DFT-PBEsol run on CrCu8 (space group I4/mmm) finished: volume = 11.7 Å³ per atom
DFT (r2SCAN) run on TiV4W intermetallic (space group #216), -1% equibiaxial strain in (001) finished: volume = 14.2 Å³ per atom